Simulation summary

formula & space group & functional & theoretical density [g/cm^3] & energy relative to competing phases [meV/atom] \\
\hline
YCoMnO$_5$ & #2 & r²SCAN+U & 5.16 & 71 \\